Simulation summary

r²SCAN+rVV10 with HSE06 band edges predicts that Pmc21 AlInN2(010) [wurtzite (10-10)] on P42/mnm MnF2(110) has a valence band lineup (AlInN2 measured from MnF2) of 0.58 eV and a conduction band lineup (AlInN2 measured from MnF2) of -1.72 eV.